Simulation summary

KLiRuBr6 [P312] | r2SCAN+rVV10 | mean electron mass 10.00 electron masses
CaLa3As4 [Pm-3m] | r2SCAN+rVV10 | unscreened plasma energy of free electrons 2.85 eV | lowest plasmon 10.36 eV | sunlight absorbed by an opaque piece 67 % | daylight through a 10 nm film 57 % | mean interband ε2 from 800 to 2500 nm 7.9
VIr2Al8 [Immm] | DFT-r2SCAN | states at the Fermi level 0.14 per eV per atom
Hf3Cu5 [P4/mmm] | DFT-r2SCAN | sizes of spin moments (with spin-orbit coupling, Hf) 0.15 μB
FrVP2S7 [C2] | r2SCAN+rVV10 | hole mass (at 8° from [101]) 4.0 m_e | hole mass (along b) 4.8 m_e | hole mass (at 21° from [10−1]) 7.4 m_e
Sc4HfN4 [R-3m] | DFT-r2SCAN | absorption of a small sphere in water (400 to 700 nm) 36 μm²/μm³ | absorption of a small sphere in water (700 to 1350 nm) 7.5 μm²/μm³
ZrPtZn3 [P21/m] | DFT-r2SCAN | computed band gap 0.0 eV
Ca3Ni4Ga7 [C2/m] | DFT-r2SCAN | states at the Fermi level per eV per atom of its element (Ca 3d) 0.29 | states at the Fermi level per eV per atom of its element (Ni 3d) 0.50 | states at the Fermi level per eV per atom of its element (Ga 4s) 0.039 | states at the Fermi level per eV per atom of its element (Ga 4p) 0.35
Li4Cu3MnO8 [R-3m] | r2SCAN+U | volume 9 Å³ per atom
AgCrTiS4 [P2] | DFT-r2SCAN | bulk modulus 59 GPa
Y3PtAgAuIn3 [P-6] | DFT-r2SCAN | volume 22 Å³ per atom
Rb2SrMgBr6 [P21/c] | r2SCAN+rVV10 shifted to the HSE06 gap | refractive index at long wavelengths 1.73 | electronic permittivity 3.00 | refractive index at 589 nm 1.76 | birefringence at long wavelengths 0.003 | birefringence at 589 nm 0.003 | Abbe number 36
CeU2O7 [C2/m] | r2SCAN+U | volume 13 Å³ per atom
C18H14BrN3O2S [P-1] | r2SCAN+rVV10 | electron mass (at 14° from [101]) 3.5 m_e | electron mass (at 29° from the normal to the bc plane) 7.1 m_e
Fe4Pt5Ga [P4/mmm] | DFT-r2SCAN | states at the Fermi level per eV per atom of its element (Fe 3d) 0.78 | states at the Fermi level per eV per atom of its element (Pt 5d) 0.19 | states at the Fermi level per eV per atom of its element (Ga 4s) 0.022 | states at the Fermi level per eV per atom of its element (Ga 4p) 0.15
SrUHfS6 [P-31c] | r2SCAN+rVV10 | volume 26 Å³ per atom
Rb3Y2(BO3)3 [Pna21] | DFT-r2SCAN | energy above hull 0.0 meV/atom | cohesive energy 6.09 eV/atom | density 3.98 g/cm³
RbK2Tl3Cl6 [C2/m] | r2SCAN+rVV10 | elastic constant (C46) -4.5 GPa
Cs2Li2TiSe4 [C222] | r2SCAN+rVV10 | bulk modulus 20 GPa
C12H12BN8Tl [P-1] | r2SCAN+rVV10 | elastic constant (C45) 0.1 GPa | elastic constant (C46) -1.5 GPa | elastic constant (C56) -0.9 GPa
PdAg6Au [P-6m2] | DFT-r2SCAN | mean interband ε2 from 800 to 2500 nm 27
ScPdGa4 [Cmcm] | DFT-r2SCAN | field gradient Vzz (Sc) 2.49 ×10²¹ V/m² | field gradient's asymmetry (Sc) 0.58 | quadrupole coupling size (Sc) 13.2 MHz | highest NQR line (Sc) 2.74 MHz | field gradient Vzz (Pd) 3.02 ×10²¹ V/m² | field gradient's asymmetry (Pd) 0.48
Ba2Cu2HfSe5 [C2/m] | DFT-HSE06 | computed band gap 0.8 eV
Mn2CoPt5 [Pbam] | DFT-r2SCAN | states at the Fermi level per eV per atom of its element (Mn 3d) 0.27 | states at the Fermi level per eV per atom of its element (Co 3d) 0.36 | states at the Fermi level per eV per atom of its element (Pt 5d) 0.41